Simulation summary

r²SCAN gives Cd8S2O3SeTe2 (Pmm2) a mean distance from O to its 4 nearest neighbours of 2.276 Å.